Relaxed structures from a DFT study of the reaction O-H* + TiCl4 → O-TiCl3* + HCl (first ligand exchange) on hydroxylated monoclinic ZrO2(-111), with 2.3 terminal OH, 2.3 bridging OH and 2.3 H2O per nm²

They can include metastable forms, forms that only their symmetry keeps from distorting, and reference structures, such as a clean host or a free molecule. Many lattices were held, and may come from another functional. Learned potentials proposed many of the starting structures, and made any amorphous part.

A slab (4 Cl, 24 H, 84 O, 1 Ti and 36 Zr atoms), relaxed in r2SCAN+rVV10 with the first 54 atoms held:
149
Lattice="11.9703 0 0 -4.9808 11.1149 0 0 0 27.5" pbc="T T F"
H 5.86 0.413 6.001
H 0.212 4.119 6
H 6.529 7.819 6
H 2.756 1.686 6.136
H 9.077 5.382 6.142
H 3.428 9.094 6.138
O 3.111 2.58 6.241
H 2.304 3.185 6.204
O -2.541 6.278 6.242
H 8.622 6.88 6.203
O 3.781 9.988 6.242
H 2.974 10.592 6.203
O 6.649 0.411 6.551
O 0.999 4.117 6.552
O 7.317 7.815 6.551
H 7.423 2.475 6.791
H 1.771 6.178 6.792
H -3.879 9.885 6.791
O 7.936 3.178 7.227
O 2.284 6.882 7.227
O -3.366 10.587 7.227
O 10.723 0.509 7.805
O 5.073 4.215 7.805
O -0.578 7.92 7.805
O 4.259 0.51 7.94
O -1.391 4.214 7.941
O 4.928 7.92 7.941
Zr 9.599 2.321 8.351
Zr 3.822 2.596 8.441
Zr 3.948 6.026 8.35
Zr -1.828 6.301 8.441
Zr -1.702 9.731 8.35
Zr 4.492 10.006 8.441
O 8.315 0.715 8.514
O 2.665 4.42 8.515
O -2.986 8.125 8.513
Zr 6.312 0.16 8.611
O 1.773 2 8.565
Zr 0.662 3.865 8.612
O 8.094 5.705 8.568
Zr 6.982 7.569 8.611
O 2.442 9.41 8.565
Zr 0.514 0.441 8.912
Zr 6.833 4.146 8.912
Zr 1.183 7.851 8.911
O 5.869 2.146 9.228
O 0.219 5.851 9.228
O 6.539 9.556 9.228
O -0.573 2.288 9.497
O 5.747 5.994 9.497
O 0.096 9.698 9.497
O 8.567 3.174 9.825
O 2.917 6.88 9.825
O -2.733 10.584 9.825
O 3.792 2.926 10.48
O -1.877 6.61 10.495
O 4.459 10.343 10.486
O 6.687 0.219 10.883
O 1.025 3.924 10.881
O 7.35 7.614 10.876
O 6.541 4.046 11.046
O 0.886 7.746 11.05
O 0.213 0.332 11.056
Zr 5.53 2.049 11.394
Zr -0.141 5.754 11.389
Zr 6.193 9.454 11.393
O 4.242 0.456 11.568
O -1.404 4.158 11.619
O 4.905 7.859 11.563
Zr -0.251 2.354 11.694
Zr 6.058 6.057 11.657
Zr 0.404 9.775 11.667
Zr 2.944 7.29 11.831
Zr -2.707 10.978 11.839
O 9.761 1.743 11.929
Zr 8.599 3.583 11.853
O 4.093 5.447 11.902
O -1.55 9.139 11.881
Zr 8.473 0.152 12.078
Zr 2.823 3.842 12.06
Zr -2.839 7.557 12.086
O 1.792 1.874 12.401
O 8.089 5.579 12.443
O 2.442 9.292 12.415
O 7.34 2.037 12.613
O 1.652 5.72 12.629
O -3.976 9.398 12.614
O 4.52 2.909 12.97
O -1.109 6.641 12.998
O 5.167 10.26 12.985
O -0.187 2.811 13.731
O 6.113 6.577 13.677
O 0.463 10.262 13.69
O 3.27 7.371 13.969
O -2.306 11.069 13.962
O 9.001 3.769 14.094
O 8.126 0.081 14.224
O 2.461 3.767 14.21
O -3.181 7.46 14.252
O 0.185 0.187 14.517
Zr 1.552 1.724 14.557
O 6.503 3.959 14.591
Zr 7.784 5.509 14.593
Zr 2.206 9.223 14.559
Zr 7.691 2.101 14.849
Zr 2.003 5.769 14.759
O 0.896 7.632 14.796
Zr -3.609 9.509 14.834
Zr 4.518 3.348 15.004
Zr -1.098 7.117 15.01
Zr 5.222 10.747 15.009
O 5.739 1.537 15.119
O 0.024 5.212 15.172
Zr 5.031 7.334 15.173
O 6.443 8.892 15.245
Zr -0.58 11.045 15.22
Zr -1.222 3.547 15.28
O 9.744 1.655 15.448
O -1.551 9.093 15.442
O 3.964 5.433 15.494
O 3.319 1.74 15.662
O 3.953 9.118 15.666
O -2.49 5.586 15.996
O 0.509 2.55 16.186
O 1.144 10.122 16.182
O 6.521 6.212 16.262
O -3.497 10.598 16.64
O 7.613 2.723 16.813
H 7.043 6.718 16.92
O 1.902 6.359 16.996
H 0.789 2.544 17.104
O 5.277 3.667 17.117
H 5.497 4.616 17.098
H 1.201 9.883 17.112
H 7.005 10.82 17.083
O 5.992 10.967 17.141
H 6.195 3.228 17.179
H 0.983 6.593 17.283
O -0.68 7.045 17.257
H -2.93 10.249 17.34
H 10.853 0.784 17.367
H 8.339 2.646 17.44
H 2.336 5.849 17.689
Ti -1.974 6.067 17.841
Cl -1.5 3.673 17.958
H -0.79 8.672 17.984
Cl 8.339 7.642 18.109
Cl -0.809 9.859 18.568
Cl -1.526 6.029 20.06

A slab (4 Cl, 24 H, 84 O, 1 Ti and 36 Zr atoms), relaxed in r2SCAN+rVV10 with the first 54 atoms held:
149
Lattice="11.9703 0 0 -4.9808 11.1149 0 0 0 27.5" pbc="T T F"
H 5.86 0.413 6.001
H 0.212 4.119 6
H 6.529 7.819 6
H 2.756 1.686 6.136
H 9.077 5.382 6.142
H 3.428 9.094 6.138
O 3.111 2.58 6.241
H 2.304 3.185 6.204
O -2.541 6.278 6.242
H 8.622 6.88 6.203
O 3.781 9.988 6.242
H 2.974 10.592 6.203
O 6.649 0.411 6.551
O 0.999 4.117 6.552
O 7.317 7.815 6.551
H 7.423 2.475 6.791
H 1.771 6.178 6.792
H -3.879 9.885 6.791
O 7.936 3.178 7.227
O 2.284 6.882 7.227
O -3.366 10.587 7.227
O 10.723 0.509 7.805
O 5.073 4.215 7.805
O -0.578 7.92 7.805
O 4.259 0.51 7.94
O -1.391 4.214 7.941
O 4.928 7.92 7.941
Zr 9.599 2.321 8.351
Zr 3.822 2.596 8.441
Zr 3.948 6.026 8.35
Zr -1.828 6.301 8.441
Zr -1.702 9.731 8.35
Zr 4.492 10.006 8.441
O 8.315 0.715 8.514
O 2.665 4.42 8.515
O -2.986 8.125 8.513
Zr 6.312 0.16 8.611
O 1.773 2 8.565
Zr 0.662 3.865 8.612
O 8.094 5.705 8.568
Zr 6.982 7.569 8.611
O 2.442 9.41 8.565
Zr 0.514 0.441 8.912
Zr 6.833 4.146 8.912
Zr 1.183 7.851 8.911
O 5.869 2.146 9.228
O 0.219 5.851 9.228
O 6.539 9.556 9.228
O -0.573 2.288 9.497
O 5.747 5.994 9.497
O 0.096 9.698 9.497
O 8.567 3.174 9.825
O 2.917 6.88 9.825
O -2.733 10.584 9.825
O 3.784 2.903 10.486
O -1.881 6.597 10.487
O 4.453 10.332 10.482
O 6.679 0.224 10.892
O 1.028 3.918 10.873
O 7.344 7.595 10.874
O 0.216 0.336 11.05
O 6.538 4.04 11.041
O 0.884 7.738 11.059
Zr 5.529 2.048 11.402
Zr -0.129 5.744 11.376
Zr 6.189 9.456 11.389
O 4.245 0.455 11.616
O -1.4 4.153 11.619
O 4.915 7.861 11.622
Zr -0.251 2.35 11.671
Zr 6.052 6.046 11.661
Zr 0.408 9.775 11.709
Zr 8.601 3.575 11.848
Zr 2.937 7.28 11.834
Zr -2.698 10.966 11.849
O 9.758 1.754 11.905
O 4.076 5.445 11.853
O -1.553 9.123 11.877
Zr 8.473 0.161 12.074
Zr 2.828 3.844 12.061
Zr -2.845 7.543 12.062
O 1.786 1.868 12.405
O 8.08 5.557 12.447
O 2.472 9.286 12.399
O 7.34 2.047 12.623
O 1.645 5.703 12.641
O -3.978 9.395 12.584
O 4.545 2.969 12.974
O -1.125 6.592 12.975
O 5.213 10.357 12.96
O -0.197 2.8 13.728
O 6.059 6.416 13.708
O 0.461 10.188 13.716
O 3.275 7.337 13.975
O -2.341 11.071 14.011
O 8.993 3.767 14.139
O 8.125 0.059 14.209
O 2.448 3.769 14.209
O -3.213 7.405 14.223
Zr 1.55 1.736 14.549
Zr 2.195 9.205 14.542
Zr 7.772 5.498 14.598
O 0.232 0.17 14.725
O 0.884 7.594 14.712
O 6.534 3.927 14.77
Zr 2.005 5.753 14.783
Zr -3.625 9.453 14.817
Zr 7.673 2.054 14.88
Zr -1.095 7.132 14.944
O 5.691 1.504 15.037
Zr 4.506 3.33 15.024
O 6.353 8.845 14.983
Zr 5.204 10.708 15.003
Zr 5.014 7.317 15.185
Zr -1.219 3.487 15.28
O -1.563 9.065 15.27
Zr -0.591 11.042 15.333
O 9.749 1.634 15.434
O 0.048 5.204 15.351
O 3.96 5.395 15.545
O 3.274 1.764 15.669
O 3.948 9.103 15.672
O -2.4 5.583 16.051
O 0.475 2.498 16.245
O 1.192 10.062 16.163
O 6.635 6.353 16.3
O 7.429 2.205 16.908
O 2.012 6.627 16.947
H 7.153 6.937 16.877
O -3.862 9.44 16.866
H 0.88 2.793 17.067
H 1.429 10.201 17.084
H 6.092 2.951 17.238
O 5.235 3.501 17.174
H 1.126 6.946 17.218
O -0.793 7.362 17.173
H 6.811 10.228 17.183
O 5.937 10.766 17.157
H 11.176 0.567 17.336
H 5.528 4.422 17.255
H -3.092 9.692 17.406
H 8.185 2.303 17.498
H -0.902 8.291 17.482
H 2.334 6.086 17.68
Ti -1.709 5.821 17.79
Cl -1.129 10.646 17.838
Cl 10.122 3.441 17.945
Cl 8.614 6.598 18.989
Cl 0.048 5.527 19.255

A slab (4 Cl, 24 H, 84 O, 1 Ti and 36 Zr atoms), relaxed in r2SCAN+rVV10 with the first 54 atoms held:
149
Lattice="11.9703 0 0 -4.9808 11.1149 0 0 0 27.5" pbc="T T F"
H 5.86 0.413 6.001
H 0.212 4.119 6
H 6.529 7.819 6
H 2.756 1.686 6.136
H 9.077 5.382 6.142
H 3.428 9.094 6.138
O 3.111 2.58 6.241
H 2.304 3.185 6.204
O -2.541 6.278 6.242
H 8.622 6.88 6.203
O 3.781 9.988 6.242
H 2.974 10.592 6.203
O 6.649 0.411 6.551
O 0.999 4.117 6.552
O 7.317 7.815 6.551
H 7.423 2.475 6.791
H 1.771 6.178 6.792
H -3.879 9.885 6.791
O 7.936 3.178 7.227
O 2.284 6.882 7.227
O -3.366 10.587 7.227
O 10.723 0.509 7.805
O 5.073 4.215 7.805
O -0.578 7.92 7.805
O 4.259 0.51 7.94
O -1.391 4.214 7.941
O 4.928 7.92 7.941
Zr 9.599 2.321 8.351
Zr 3.822 2.596 8.441
Zr 3.948 6.026 8.35
Zr -1.828 6.301 8.441
Zr -1.702 9.731 8.35
Zr 4.492 10.006 8.441
O 8.315 0.715 8.514
O 2.665 4.42 8.515
O -2.986 8.125 8.513
Zr 6.312 0.16 8.611
O 1.773 2 8.565
Zr 0.662 3.865 8.612
O 8.094 5.705 8.568
Zr 6.982 7.569 8.611
O 2.442 9.41 8.565
Zr 0.514 0.441 8.912
Zr 6.833 4.146 8.912
Zr 1.183 7.851 8.911
O 5.869 2.146 9.228
O 0.219 5.851 9.228
O 6.539 9.556 9.228
O -0.573 2.288 9.497
O 5.747 5.994 9.497
O 0.096 9.698 9.497
O 8.567 3.174 9.825
O 2.917 6.88 9.825
O -2.733 10.584 9.825
O 3.785 2.905 10.485
O -1.88 6.599 10.487
O 4.454 10.333 10.482
O 6.68 0.225 10.891
O 1.028 3.92 10.872
O 7.346 7.597 10.874
O 6.538 4.041 11.041
O 0.217 0.336 11.051
O 0.885 7.738 11.059
Zr 5.53 2.048 11.401
Zr -0.129 5.746 11.376
Zr 6.19 9.456 11.389
O 4.245 0.456 11.613
O -1.4 4.153 11.616
O 4.916 7.861 11.617
Zr -0.25 2.351 11.671
Zr 6.053 6.047 11.66
Zr 0.409 9.776 11.709
Zr 8.601 3.576 11.848
Zr 2.938 7.282 11.833
Zr -2.698 10.967 11.849
O 9.759 1.755 11.908
O 4.078 5.446 11.856
O -1.552 9.124 11.88
Zr 8.474 0.161 12.073
Zr 2.828 3.845 12.06
Zr -2.844 7.545 12.063
O 1.787 1.87 12.402
O 8.082 5.559 12.446
O 2.473 9.287 12.398
O 7.341 2.046 12.62
O 1.646 5.704 12.64
O -3.977 9.396 12.586
O 4.542 2.965 12.974
O -1.124 6.594 12.976
O 5.211 10.35 12.962
O -0.194 2.807 13.727
O 6.065 6.428 13.706
O 0.466 10.197 13.715
O 3.277 7.341 13.973
O -2.337 11.075 14.01
O 8.996 3.771 14.135
O 8.129 0.063 14.209
O 2.449 3.771 14.21
O -3.21 7.408 14.228
Zr 1.552 1.739 14.546
Zr 2.198 9.207 14.541
Zr 7.774 5.499 14.595
O 0.231 0.176 14.708
O 0.887 7.596 14.717
O 6.532 3.931 14.75
Zr 2.007 5.757 14.782
Zr -3.621 9.459 14.819
Zr 7.676 2.059 14.876
Zr -1.093 7.134 14.946
O 5.695 1.511 15.043
Zr 4.507 3.334 15.022
O 6.362 8.849 15.002
Zr 5.207 10.713 15.003
Zr 5.018 7.322 15.184
Zr -1.217 3.491 15.279
O 0.048 5.208 15.348
O -1.556 9.07 15.269
Zr -0.586 11.046 15.333
O 9.752 1.639 15.433
O 3.96 5.401 15.544
O 3.276 1.766 15.671
O 3.95 9.105 15.671
O -2.403 5.577 16.05
O 0.476 2.496 16.243
O 1.201 10.073 16.158
O 6.624 6.334 16.3
O 7.445 2.248 16.9
H 7.141 6.889 16.906
O -3.84 9.504 16.867
O 2.012 6.603 16.957
H 0.887 2.788 17.062
H 1.403 10.16 17.094
H 6.108 2.983 17.23
O 5.247 3.528 17.165
H 5.539 4.451 17.226
O -0.819 7.365 17.176
H 6.826 10.269 17.181
O 5.94 10.789 17.153
H 11.158 0.598 17.323
H 1.128 6.89 17.265
H -3.068 9.758 17.403
H 8.201 2.344 17.49
H -0.91 8.293 17.49
H 2.381 6.065 17.669
Ti -1.729 5.826 17.795
Cl -1.096 10.646 17.849
Cl 10.144 3.445 17.953
Cl 8.569 6.583 18.976
Cl 0.017 5.565 19.279

A slab (4 Cl, 24 H, 84 O, 1 Ti and 36 Zr atoms), relaxed in r2SCAN+rVV10 with the first 54 atoms held:
149
Lattice="11.9703 0 0 -4.9808 11.1149 0 0 0 27.5" pbc="T T F"
H 5.86 0.413 6.001
H 0.212 4.119 6
H 6.529 7.819 6
H 2.756 1.686 6.136
H 9.077 5.382 6.142
H 3.428 9.094 6.138
O 3.111 2.58 6.241
H 2.304 3.185 6.204
O -2.541 6.278 6.242
H 8.622 6.88 6.203
O 3.781 9.988 6.242
H 2.974 10.592 6.203
O 6.649 0.411 6.551
O 0.999 4.117 6.552
O 7.317 7.815 6.551
H 7.423 2.475 6.791
H 1.771 6.178 6.792
H -3.879 9.885 6.791
O 7.936 3.178 7.227
O 2.284 6.882 7.227
O -3.366 10.587 7.227
O 10.723 0.509 7.805
O 5.073 4.215 7.805
O -0.578 7.92 7.805
O 4.259 0.51 7.94
O -1.391 4.214 7.941
O 4.928 7.92 7.941
Zr 9.599 2.321 8.351
Zr 3.822 2.596 8.441
Zr 3.948 6.026 8.35
Zr -1.828 6.301 8.441
Zr -1.702 9.731 8.35
Zr 4.492 10.006 8.441
O 8.315 0.715 8.514
O 2.665 4.42 8.515
O -2.986 8.125 8.513
Zr 6.312 0.16 8.611
O 1.773 2 8.565
Zr 0.662 3.865 8.612
O 8.094 5.705 8.568
Zr 6.982 7.569 8.611
O 2.442 9.41 8.565
Zr 0.514 0.441 8.912
Zr 6.833 4.146 8.912
Zr 1.183 7.851 8.911
O 5.869 2.146 9.228
O 0.219 5.851 9.228
O 6.539 9.556 9.228
O -0.573 2.288 9.497
O 5.747 5.994 9.497
O 0.096 9.698 9.497
O 8.567 3.174 9.825
O 2.917 6.88 9.825
O -2.733 10.584 9.825
O 3.785 2.905 10.485
O -1.881 6.598 10.487
O 4.453 10.332 10.482
O 6.68 0.224 10.892
O 1.028 3.92 10.873
O 7.345 7.596 10.874
O 6.538 4.04 11.041
O 0.216 0.336 11.051
O 0.885 7.738 11.059
Zr 5.529 2.048 11.401
Zr -0.13 5.745 11.376
Zr 6.189 9.456 11.389
O 4.245 0.456 11.614
O -1.4 4.153 11.619
O 4.915 7.861 11.618
Zr -0.251 2.351 11.672
Zr 6.053 6.046 11.66
Zr 0.408 9.775 11.708
Zr 8.601 3.575 11.848
Zr 2.937 7.281 11.833
Zr -2.698 10.966 11.849
O 9.759 1.753 11.907
O 4.077 5.445 11.856
O -1.552 9.124 11.878
Zr 8.474 0.16 12.074
Zr 2.828 3.845 12.06
Zr -2.844 7.544 12.064
O 1.786 1.869 12.402
O 8.082 5.557 12.447
O 2.471 9.286 12.4
O 7.341 2.046 12.621
O 1.644 5.704 12.641
O -3.977 9.395 12.585
O 4.541 2.964 12.974
O -1.123 6.597 12.976
O 5.211 10.35 12.961
O -0.197 2.8 13.728
O 6.063 6.426 13.705
O 0.463 10.194 13.716
O 3.273 7.338 13.974
O -2.339 11.073 14.009
O 8.996 3.768 14.136
O 8.128 0.062 14.21
O 2.448 3.769 14.209
O -3.212 7.406 14.229
Zr 1.551 1.736 14.545
Zr 2.195 9.205 14.543
Zr 7.773 5.496 14.596
O 0.229 0.173 14.712
O 6.531 3.928 14.748
O 0.885 7.595 14.729
Zr 2.003 5.754 14.782
Zr -3.623 9.457 14.818
Zr 7.675 2.057 14.878
Zr -1.097 7.129 14.949
O 5.695 1.509 15.048
Zr 4.505 3.331 15.023
O 6.359 8.847 14.999
Zr 5.205 10.71 15.003
Zr 5.016 7.319 15.182
Zr -1.218 3.488 15.281
O 0.042 5.205 15.337
O -1.558 9.069 15.267
Zr -0.588 11.043 15.334
O 9.749 1.636 15.439
O 3.956 5.399 15.543
O 3.276 1.763 15.672
O 3.947 9.101 15.672
O -2.41 5.574 16.055
O 0.48 2.499 16.24
O 1.199 10.074 16.16
O 6.62 6.333 16.298
O 7.449 2.263 16.902
H 7.136 6.88 16.911
O -3.844 9.499 16.866
O 1.998 6.571 16.972
H 0.887 2.767 17.07
H 1.4 10.161 17.096
H 6.107 2.99 17.234
O 5.244 3.532 17.167
H 5.535 4.456 17.226
O -0.836 7.359 17.178
H 6.823 10.262 17.181
O 5.935 10.779 17.154
H 11.147 0.588 17.33
H 1.117 6.854 17.289
H -3.07 9.749 17.402
H 8.204 2.346 17.495
H -0.909 8.287 17.5
H 2.383 6.04 17.682
Ti -1.754 5.831 17.807
Cl -1.103 10.638 17.851
Cl 10.164 3.45 17.958
Cl 8.527 6.58 18.969
Cl -0.038 5.611 19.333

A slab (4 Cl, 24 H, 84 O, 1 Ti and 36 Zr atoms), relaxed in r2SCAN+rVV10 with the first 54 atoms held:
149
Lattice="11.9703 0 0 -4.9808 11.1149 0 0 0 27.5" pbc="T T F"
H 5.86 0.413 6.001
H 0.212 4.119 6
H 6.529 7.819 6
H 2.756 1.686 6.136
H 9.077 5.382 6.142
H 3.428 9.094 6.138
O 3.111 2.58 6.241
H 2.304 3.185 6.204
O -2.541 6.278 6.242
H 8.622 6.88 6.203
O 3.781 9.988 6.242
H 2.974 10.592 6.203
O 6.649 0.411 6.551
O 0.999 4.117 6.552
O 7.317 7.815 6.551
H 7.423 2.475 6.791
H 1.771 6.178 6.792
H -3.879 9.885 6.791
O 7.936 3.178 7.227
O 2.284 6.882 7.227
O -3.366 10.587 7.227
O 10.723 0.509 7.805
O 5.073 4.215 7.805
O -0.578 7.92 7.805
O 4.259 0.51 7.94
O -1.391 4.214 7.941
O 4.928 7.92 7.941
Zr 9.599 2.321 8.351
Zr 3.822 2.596 8.441
Zr 3.948 6.026 8.35
Zr -1.828 6.301 8.441
Zr -1.702 9.731 8.35
Zr 4.492 10.006 8.441
O 8.315 0.715 8.514
O 2.665 4.42 8.515
O -2.986 8.125 8.513
Zr 6.312 0.16 8.611
O 1.773 2 8.565
Zr 0.662 3.865 8.612
O 8.094 5.705 8.568
Zr 6.982 7.569 8.611
O 2.442 9.41 8.565
Zr 0.514 0.441 8.912
Zr 6.833 4.146 8.912
Zr 1.183 7.851 8.911
O 5.869 2.146 9.228
O 0.219 5.851 9.228
O 6.539 9.556 9.228
O -0.573 2.288 9.497
O 5.747 5.994 9.497
O 0.096 9.698 9.497
O 8.567 3.174 9.825
O 2.917 6.88 9.825
O -2.733 10.584 9.825
O 3.789 2.918 10.482
O -1.882 6.601 10.498
O 4.456 10.336 10.486
O 6.685 0.212 10.883
O 1.023 3.923 10.883
O 7.351 7.611 10.877
O 6.544 4.048 11.045
O 0.887 7.744 11.048
O 0.213 0.326 11.059
Zr 5.528 2.049 11.395
Zr -0.143 5.754 11.397
Zr 6.194 9.451 11.394
O 4.247 0.458 11.598
O -1.403 4.157 11.635
O 4.907 7.86 11.577
Zr -0.248 2.351 11.698
Zr 6.057 6.057 11.652
Zr 0.406 9.767 11.661
Zr 2.941 7.286 11.834
Zr -2.71 10.969 11.837
O 9.759 1.738 11.924
Zr 8.602 3.576 11.855
O 4.088 5.452 11.885
O -1.558 9.137 11.853
Zr 8.47 0.145 12.076
Zr 2.822 3.848 12.06
Zr -2.832 7.554 12.095
O 1.803 1.87 12.397
O 2.444 9.283 12.429
O 8.086 5.574 12.455
O 7.339 2.034 12.609
O 1.649 5.721 12.633
O -3.978 9.385 12.628
O 4.548 2.961 12.965
O -1.098 6.669 13.002
O 5.162 10.264 12.983
O -0.184 2.791 13.725
O 6.093 6.541 13.682
O 0.44 10.177 13.684
O 3.248 7.355 13.982
O -2.319 11.045 13.951
O 8.991 3.754 14.103
O 8.11 0.065 14.229
O 2.463 3.762 14.205
O -3.173 7.452 14.275
O 0.178 0.179 14.51
Zr 1.551 1.707 14.551
Zr 7.775 5.509 14.598
Zr 2.178 9.207 14.576
O 6.538 3.933 14.734
Zr 2.002 5.753 14.773
Zr 7.694 2.07 14.85
O 0.898 7.626 14.894
Zr -3.612 9.502 14.85
O 5.717 1.5 15.004
Zr 4.516 3.34 15.005
Zr -1.112 7.103 15.045
Zr 5.215 10.744 15.002
O -0.009 5.208 15.103
Zr 5.024 7.331 15.178
O 6.431 8.904 15.233
Zr -0.586 11.039 15.186
Zr -1.213 3.543 15.28
O 9.743 1.657 15.443
O 3.973 5.423 15.507
O -1.535 9.093 15.478
O 3.327 1.735 15.645
O 3.941 9.121 15.669
O 9.454 5.515 16.019
O 0.542 2.57 16.161
O 6.539 6.284 16.244
O 1.087 10.144 16.266
O -3.466 10.711 16.599
H 1.614 10.787 16.764
O 7.422 2.068 16.907
H 7.035 6.804 16.907
O 1.791 6.015 17.027
H 0.785 2.509 17.088
O 5.249 3.459 17.147
H 7 10.889 17.066
O 5.989 10.984 17.138
H 6.087 2.883 17.212
O -0.722 6.856 17.23
H 5.584 4.361 17.287
H 0.85 6.189 17.3
H -2.956 10.306 17.311
H 10.804 0.791 17.379
H 8.152 2.269 17.505
H 2.26 5.522 17.707
H -0.559 7.662 17.739
Ti -2.357 5.843 17.948
Cl -3.461 7.92 17.875
Cl -1.377 3.605 17.954
Cl 7.717 4.89 18.757
Cl -1.388 6.198 19.966

A slab (4 Cl, 24 H, 84 O, 1 Ti and 36 Zr atoms), relaxed in r2SCAN+rVV10 with the first 54 atoms held:
149
Lattice="11.9703 0 0 -4.9808 11.1149 0 0 0 27.5" pbc="T T F"
H 5.86 0.413 6.001
H 0.212 4.119 6
H 6.529 7.819 6
H 2.756 1.686 6.136
H 9.077 5.382 6.142
H 3.428 9.094 6.138
O 3.111 2.58 6.241
H 2.304 3.185 6.204
O -2.541 6.278 6.242
H 8.622 6.88 6.203
O 3.781 9.988 6.242
H 2.974 10.592 6.203
O 6.649 0.411 6.551
O 0.999 4.117 6.552
O 7.317 7.815 6.551
H 7.423 2.475 6.791
H 1.771 6.178 6.792
H -3.879 9.885 6.791
O 7.936 3.178 7.227
O 2.284 6.882 7.227
O -3.366 10.587 7.227
O 10.723 0.509 7.805
O 5.073 4.215 7.805
O -0.578 7.92 7.805
O 4.259 0.51 7.94
O -1.391 4.214 7.941
O 4.928 7.92 7.941
Zr 9.599 2.321 8.351
Zr 3.822 2.596 8.441
Zr 3.948 6.026 8.35
Zr -1.828 6.301 8.441
Zr -1.702 9.731 8.35
Zr 4.492 10.006 8.441
O 8.315 0.715 8.514
O 2.665 4.42 8.515
O -2.986 8.125 8.513
Zr 6.312 0.16 8.611
O 1.773 2 8.565
Zr 0.662 3.865 8.612
O 8.094 5.705 8.568
Zr 6.982 7.569 8.611
O 2.442 9.41 8.565
Zr 0.514 0.441 8.912
Zr 6.833 4.146 8.912
Zr 1.183 7.851 8.911
O 5.869 2.146 9.228
O 0.219 5.851 9.228
O 6.539 9.556 9.228
O -0.573 2.288 9.497
O 5.747 5.994 9.497
O 0.096 9.698 9.497
O 8.567 3.174 9.825
O 2.917 6.88 9.825
O -2.733 10.584 9.825
O 3.771 2.904 10.493
O -1.879 6.592 10.494
O 4.442 10.289 10.492
O 6.673 0.191 10.879
O 1.025 3.91 10.879
O 7.344 7.615 10.888
O 0.222 0.329 11.05
O 6.539 4.047 11.05
O 0.888 7.742 11.047
Zr 5.514 2.054 11.403
Zr -0.128 5.747 11.402
Zr 6.187 9.447 11.387
O 4.249 0.459 11.647
Zr -0.254 2.348 11.656
O -1.402 4.16 11.653
Zr 6.058 6.061 11.699
O 4.921 7.862 11.661
Zr 0.407 9.75 11.663
O 9.739 1.72 11.838
Zr 8.59 3.549 11.837
O -1.578 9.149 11.829
Zr -2.705 10.981 11.837
O 4.096 5.448 11.863
Zr 2.939 7.259 11.858
Zr 8.46 0.143 12.064
Zr 2.825 3.859 12.088
Zr -2.822 7.553 12.075
O 1.788 1.87 12.437
O 8.101 5.557 12.44
O 2.448 9.259 12.454
O 7.31 2 12.593
O 1.669 5.712 12.616
O -3.997 9.411 12.636
O 4.566 3.007 12.982
O -1.075 6.715 12.98
O 5.239 10.365 12.987
O -0.256 2.701 13.679
O 0.384 10.074 13.693
O 6.094 6.452 13.764
O 8.913 3.594 13.991
O -2.392 11.026 13.977
O 3.283 7.314 14.05
O 8.111 0.058 14.191
O 2.473 3.749 14.242
O -3.199 7.447 14.22
Zr 1.498 1.758 14.58
Zr 7.84 5.428 14.557
Zr 2.151 9.171 14.596
Zr 7.661 2.011 14.849
Zr -3.616 9.445 14.784
O 0.215 0.193 14.867
O 5.653 1.446 14.903
O 6.572 3.862 14.93
O 0.038 5.155 14.922
Zr 2.033 5.723 14.897
Zr -1.114 7.016 15.032
O 0.923 7.587 14.997
Zr 5.192 10.75 14.991
Zr 4.519 3.297 15.05
Zr -1.257 3.587 15.161
O 6.422 8.872 15.209
Zr -0.614 10.991 15.183
Zr 5.026 7.3 15.288
O 9.717 1.664 15.544
O -1.638 9.056 15.514
O -2.362 5.401 15.619
O 4.091 5.366 15.568
O 3.941 9.169 15.614
O 3.249 1.671 15.651
O 1.088 10.179 16.24
O 0.413 2.737 16.255
O 6.827 6.24 16.361
H 0.936 3.433 16.697
H 1.598 10.894 16.675
O 7.303 1.599 16.893
O 1.679 5.423 16.943
O -3.552 10.19 16.96
H 5.989 2.42 17.222
O 5.116 2.937 17.195
H -4.437 10.495 17.244
H 0.333 6.27 17.292
O -0.542 6.777 17.252
O 5.696 10.669 17.33
H 8.02 1.826 17.494
H 2.447 5.502 17.521
H -3.258 9.529 17.61
H 5.363 9.814 17.69
H 10.286 0.279 17.833
H -1.189 6.277 17.769
H 5.15 3.61 17.897
Cl 4.952 7.717 17.984
Ti 6.924 6.141 18.098
Cl 8.486 4.475 18.311
Cl 8.243 7.76 18.955
Cl 5.485 4.989 19.458
